First-principles data

Q: What does r²SCAN+rVV10 give for an inhibitor layer of (dimethylamino)dimethyl(3,3,3-trifluoropropyl)silane (bound by SiMe2(C2H4CF3)(NMe2) + H* → SiC5H10F3* + C2H7N) on amorphous SiO2 with 4.1 OH per nm² (1.45 nm² cell, 0.7 molecules per nm²) (remark: one patch of a glass that a learned potential made; the slab has a lower form)?
A: The average silicon–oxygen distance for the bonds that attach the adsorbate to the surface is 1.65 Å, the mean Bader charge of the largest adsorbed fragment of a molecule is 0.87 e and the difference in cell dipole moment, inhibited minus uninhibited surface (positive if its positive end points outward) is 0.06 e Å.

Task: estimate the r²SCAN+rVV10 result for a full inhibitor layer of dichlorodimethylsilane (bound by SiMe2Cl2 + H* → SiC2H6Cl* + HCl) on amorphous Al2O3 with 7.2 OH per nm² (1.11 nm² cell, 3.6 molecules per nm²) (remark: one patch of a glass that a learned potential made; the slab has a lower form).
Answer: average silicon–oxygen distance for the bonds that attach the adsorbate to the surface 1.61 Å, mean Bader charge of the largest adsorbed fragment of a molecule 0.83 e and difference in cell dipole moment, inhibited minus uninhibited surface (positive if its positive end points outward) -0.10 e Å